First-principles data

Crystal, Space group, Case, Theory, Work function [eV]
ScRuB2 (101) surface, "Pnma, #62", -, r²SCAN, 2.94
Sr3Nb2O7, I4/mmm, (001) surface, r²SCAN, 1.84
ScHf4N5, I4/m, (100) surface, r²SCAN, 2.30
ZrMo3N6 (0001) surface, "P63/mcm, #193", -, GGA-PBEsol, 7.15
MgHf2N3 (101) surface, "Pnma, #62", -, r²SCAN, 2.20
Rh6Pt3Sn (0001) surface, "R-3m, #166", -, r²SCAN, 5.03
L12 HoGa3 (210) surface, -, -, r²SCAN, 3.37
Sr5NiPd2Zn2 (001) surface, "Pnma, #62", no spin, r²SCAN, 2.65
Sc2Ti3Ge3 (11-22) surface, "P63/mcm, #193", -, r²SCAN, 3.63
Zr6Ru6OsAl (21-30) surface, "R-3, #148", -, r²SCAN, 3.56
C14 HfAl2 (10-10) surface, "P63/mmc, #194", -, GGA-PBEsol, 3.97
Ni2In3 (02-21) surface, "P-3m1, #164", no spin, r²SCAN, 4.28
h-ZrRuP, P-62m, (20-21) surface, r²SCAN, 3.90
MoSi2-type HfPd2 (112) surface, -, -, r²SCAN, 3.99
Ta5Mo2C5 (110) surface, "I4/mmm, #139", -, r²SCAN, 4.02
V4ZnSi7 (110) surface, "C2/c, #15", -, r²SCAN, 4.59
ScRh2Ga (331) surface, "Fm-3m, #225", -, r²SCAN, 3.75
D022 titanium trialuminide (112) surface, -, -, r²SCAN, 4.21
AcO (10-13) surface, "P-3m1, #164", -, r²SCAN+rVV10, 2.62
Ho3Pt2, R-3, (10-11) surface, r²SCAN, 3.18
Ti3AlGeSi4, I41/amd, (112) surface, r²SCAN, 4.23
Tm4Rh7Ge6 (211) surface, "Im-3m, #229", -, r²SCAN, 3.95
YHf4N6, Cmcm, (130) surface, r²SCAN, 1.99
MnNi2Pt3, Pmmm, (113) surface, r²SCAN, 4.97